Computed values

Within r²SCAN+rVV10, tetraisopropoxohafnium adsorbed on a full inhibitor layer of bis(dimethylamino)dimethylsilane (bound by SiMe2(NMe2)2 + H* → SiC4H12N* + C2H7N; 2.1 per nm²), less one molecule per cell, on amorphous SiO2 with 4.1 OH per nm² (1.45 nm² cell) (remark: crowded by its periodic images; one patch of a glass that a learned potential made; the reference layer relaxed to a lower form; the slab has a lower form) is found to have a shortest distance from the molecule's O to the surface's H of 1.67 Å, a height of the precursor's Hf above the undisturbed layer's top heavy atom of 0.1 Å and a net Bader charge of the adsorbed molecule of 0.04 e.
the elementary step MoCl3* + * → MoCl2* + Cl* on tetragonal MoSi2(112) with Si termination was studied in harmonic transition-state theory on rev-vdW-DF2 (remark: this method missed its lab check on barriers), where its log10 of the forward rate constant in s⁻¹ (200 °C) equals 10.1, its log10 of the forward rate constant in s⁻¹ (300 °C) equals 10.5, its log10 of the forward rate constant in s⁻¹ (400 °C) equals 10.8 and its log10 of the backward rate constant in s⁻¹ (300 °C, per site at unit coverages) equals 6.5.
Within LDA, layered h-GaN (constrained flat) with 6.25 cat.% Ca and charge-compensating nitrogen vacancies (2.08% of N sites) (zero stress, one Ga45Ca3N47 special quasirandom structure (SQS)) (remark: not checked against measurements) is found to have a lattice constant a of 3.333 Å and a lattice constant c of 4.593 Å.
Si⁺ production in the gas phase through e⁻ + SiN → Si⁺ + N + 2e⁻ (parent molecule: silicon mononitride) was studied in CCSD(T)//ωB97X-D3(BJ) (remark: not checked against measurements), where its thermochemical threshold energy at 0 K equals 12.43 eV.
Within rev-vdW-DF2, AlI3 adsorbate on Al3Ta(110), Al-terminated is found to have a zero-point energy change on adsorption of 0.01 eV, a net Bader charge on the adsorbate of -0.92 e, a work function change on adsorption (one adsorbate per 1.4 nm²) of 0.32 eV and a highest harmonic wavenumber of the adsorbate of 287 cm-1.
substitutional tantalum on an tungsten site in a-W4N (averaged over the different sites) was studied in PBEsol on r²SCAN geometries (remark: not checked against measurements; a learned potential made the glass), where its substitution energy (against bulk Ta and bulk W) equals -0.39 eV.
Within r²SCAN, wurtzite Al0.75Sc0.25N with Y on 4.17% of the cation sites (stress-free, one quasi-random Al34Sc12Y2N48 cell, single domain) (remark: the same calculation in r2SCAN+rVV10 missed its lab check) is found to have a piezoelectric constant d33 of 14.8 pm/V, a piezoelectric constant d31 of -5.6 pm/V, a piezoelectric constant d15 of -2.8 pm/V and a piezoelectric constant d33,f of a clamped film (along c) of 8.96 pm/V.
An O atom (bonded to 3 Ga; 2.96 Å from the defect) at interstitial H (charge +1; as a hydroxyl; nearest metals Ga at 2.4 Å, Ga at 2.5 Å, Zn at 2.7 Å, Ga at 3.0 Å and Ga at 3.1 Å) in InGaZnO4 in the amorphous state was studied in r²SCAN (remark: such values missed their lab check; a learned potential made the glass), where its quadrupole coupling C_Q of ¹⁷O equals 4.65 MHz and its field-gradient asymmetry η equals 0.54.
the decomposition of surface-bound CH2CCHC(CH2)O to surface-bound CH2CCHCCH2 and oxygen adatom on Mo(111) was studied in r²SCAN+rVV10//rev-vdW-DF2 (remark: not checked against measurements), where its reaction energy (each species adsorbed separately) equals -0.54 eV.
Within ωB97M-V//ωB97X-D3(BJ), gaseous AlMe2(NEt2) (name: (diethylamido)dimethylaluminium) is found to have a vertical ionization energy of 7.97 eV.
gaseous RhBr(CO)3 (name: bromotricarbonylrhodium) was studied in ωB97M-V//ωB97X-D3(BJ), where its C 2p share of the extra electron's orbital in the relaxed anion equals 30 %, its Rh 4d share of the extra electron's orbital in the relaxed anion equals 29 %, its O 2p share of the extra electron's orbital in the relaxed anion equals 13 %, its C 2s share of the extra electron's orbital in the relaxed anion equals 12 %, its Br 4p share of the extra electron's orbital in the relaxed anion equals 10 % and its share of the extra electron's orbital in the relaxed anion that lies outside the free atoms' occupied shells equals 7 %.
the gas-phase dissociation AlH2(SiMe3)⁺ → AlH(SiMe3) + H⁺ was studied in ωB97M-V//ωB97X-D3(BJ) (remark: not checked against measurements), where its dissociation energy at 0 K equals 9.03 eV.